Computed values

At the r2SCAN+rVV10 level, the reaction [C2H3O2]* + Hf(MeCp)2Me(OMe) → Me* + [C2H3O2]Hf(MeCp)2(OMe)* (Hf(MeCp)2Me(OMe) = methoxo(methyl)bis(methylcyclopentadienyl)hafnium) at a full inhibitor layer of acetic acid (bound by AcOH → C2H3O2* + ½ H2; 7.6 per nm²), less one molecule per cell, on Ru (0001), bare (1.57 nm² supercell) (remark: an unconfirmed saddle) shows a transition-state Bader charge of the reacting Ru atom of 0.05 e, a transition-state Bader charge of the reacting O atom of -1.29 e, a transition-state Bader charge of the reacting Hf atom of 2.36 e and a transition-state Bader charge of the reacting C atom of -0.34 e.